At the HSE06@PBE level, trigonal Ga4TeSe3 in P3m1 (-2.25% [1-100] uniaxial strain) shows a calculated VBM–CBM gap of 0.97 eV.

At the PBE+U level, BaSrPbSnO6 in P3m1 shows a harmonic mean of the directional hole effective masses of 2.342 mₑ.

At the PBEsol level, trigonal NbZr2O6 in P-3m1 shows a DOS within ~0.2 eV of EF of 0.647 states/eV per atom.

At the r2SCAN level, cubic Si7Ge in P-43m ((001) plane strained biaxially by +1.2%) shows an average volume per atom of 20.7 Å3/atom.